* reduced-density amorphous InGaZnO4 (ρ = 5.24 g cm⁻³), O atom (bonded to 2 Ga and 1 Zn at 1.83 to 2.08 Å), defect-free, quenched sample 7: LAK on r2SCAN geometries (remark: such values missed their lab check; a learned potential made the glass) ¹⁷O quadrupole coupling C_Q (eQV_zz/h) 4.29 MHz